compound	space group	functional	result
TiNbS<sub>4</sub>	#156	PBE+D3(BJ)	ρ<sub>calc</sub> 4.023 g/cc; avg. NN distance r<sub>NN</sub> 2.437 Å; a 3.337 Å; cell parameter along the c axis 11.52 Å; ⟨d<sub>NN</sub>⟩ (Nb site, 6-fold coordination) 2.469 Å
Ge4WZrO8	P2/m	PBEsol	ρ<sub>calc</sub> 5.988 g/cc; avg. NN distance r<sub>NN</sub> 1.954 Å; a 7.061 Å; unit-cell edge length b 2.966 Å; cell parameter along the c axis 9.183 Å; angle β between the conventional lattice vectors a and c 90.41 degrees